DFT results

## NbTaTi₂C₄ (space group R3m), neutral Nb on the Ti site (site 2 of 2), 32-atom cell, from the pure elements
MACE-MPA-0 (machine-learned potential) results
formation enthalpy: 0.66 eV

## CoVSi (space group F4̄3m), neutral vanadium on the Si site, 24-atom cell, from the pure elements
DFT (PBE) results
formation enthalpy: 3.61 eV

## SiGe (space group C2/m), neutral Ge on the Si site (site 3 of 3), 36-atom cell, Ge-rich
DFT (PBEsol) results
formation enthalpy: 0.04 eV

## CuAu-ordered GaAlN2 (space group P-4m2), neutral Ga-on-Al antisite, 32-atom cell, from the pure elements
AM05 results
remark: doubtful: it includes the strain energy of another functional's geometry
formation enthalpy: 1.67 eV

## InLiSe₂ (space group Pna2₁), neutral In vacancy, 32-atom cell, from the pure elements
PET-OMat-S+D3(BJ) (machine-learned potential) results
formation enthalpy: 4.11 eV

## In₃P₂As (space group P3m1), neutral In vacancy (next to 4 P), 24-atom cell, from the pure elements
DFT (PBE) results
remark: doubtful
formation enthalpy: 3.94 eV

## Zn₄CdMg₃O₈ (space group Pm), neutral Mg vacancy (site 2 of 3), 32-atom cell, from the pure elements
MACE-MPA-0 (machine-learned potential) results
formation enthalpy: 6.64 eV

## Al₁₀MoW (space group P312), neutral Al vacancy (site 2 of 5), 36-atom cell, from the pure elements
DFT (PBE) results
formation enthalpy: 1.81 eV

## BiSbTe3, neutral Bi vacancy in a sheet, 20-atom cell, from the pure elements
PBE+D3(BJ) results
remark: doubtful: the cell, or its vacuum, may be too small for this result
formation enthalpy: 2.40 eV

## GaAl2As3 (space group I-4m2), neutral Al-on-Ga antisite, 30-atom cell, from the pure elements
DFT (PBEsol) results
formation enthalpy: -0.25 eV

## stishovite (SiO2) (space group P42/mnm), neutral O interstitial, 24-atom cell, Si-rich
MACE-MPA-0 (machine-learned potential) results
formation enthalpy: 9.54 eV

## Ta₂HfMgO₈ (space group C2), neutral interstitial Hf, 24-atom cell, from the pure elements
DFT (PBE) results
remark: doubtful
formation enthalpy: 3.22 eV

## W₂SSe₂Te (space group P3m1), neutral Te vacancy, 24-atom cell, from the pure elements
DFT-LDA results
remark: doubtful: it includes the strain energy of another functional's geometry
formation enthalpy: 2.23 eV

## Hf₄CN₃ (space group Cmmm), neutral C vacancy, 32-atom cell, from the pure elements
DFT (PBEsol) results
formation enthalpy: 2.16 eV

## A15 PbNb₃, neutral Nb on the Pb site, 32-atom cell, Pb-rich
r2SCAN meta-GGA results
remark: doubtful: it includes the strain energy of another functional's geometry
formation enthalpy: -0.67 eV

## HfNiSi (space group I-4m2), neutral Si vacancy, under -0.75% of biaxial strain in the (001) plane (on the ordered crystal's own axes), 24-atom cell, from the pure elements
PBE+rVV10L results
remark: doubtful: it includes the strain energy of another functional's geometry
formation enthalpy: 4.43 eV

## Al₅Cu₂Ni₂Pt (space group P3m1), neutral interstitial Ni, 30-atom cell, from the pure elements
DFT (PBE) results
remark: doubtful: it includes the strain energy of another functional's geometry
formation enthalpy: -0.95 eV

## RbCsH₂ (space group R3̄m), neutral Cs vacancy, 28-atom cell, from the pure elements
SCAN results
remark: doubtful: it includes the strain energy of another functional's geometry
formation enthalpy: 3.01 eV

## BiSb₃Te₆ (space group Cm), neutral Te vacancy (site 1 of 6), 30-atom cell, from the pure elements
r2SCAN+rVV10 results
remark: doubtful: it includes the strain energy of another functional's geometry
formation enthalpy: 1.45 eV

## Mo₂W₂TaN₅ (space group P6̄m2), neutral Mo vacancy, 40-atom cell, from the pure elements
optB86b-vdW results
remark: doubtful: it includes the strain energy of another functional's geometry
formation enthalpy: -0.17 eV

## rock salt ZrN (space group Fm3̄m), neutral Zr vacancy, 32-atom cell, N-rich
r2SCAN meta-GGA results
formation enthalpy: -1.09 eV

## In₂PAs (space group Pm), neutral As vacancy (site 3 of 3), 24-atom cell, from the pure elements
DFT (PBEsol) results
formation enthalpy: 2.32 eV

## TiP2S6 (space group Fdd2), neutral S vacancy (site 2 of 3), 36-atom cell, from the pure elements
DFT (PBE) results
remark: doubtful: it includes the strain energy of another functional's geometry
formation enthalpy: 1.17 eV

## Si2GeN4 (space group P1), neutral N vacancy (site 9 of 16), 28-atom cell, from the pure elements
PET-OMat-S (machine-learned potential) results
formation enthalpy: 4.01 eV